First-principles data

[PBE] YAl3P2N2 (space group Cm): mean distance from N to its 2 nearest neighbours = 1.943 Å, mean distance from P to its 2 nearest neighbours = 2.350 Å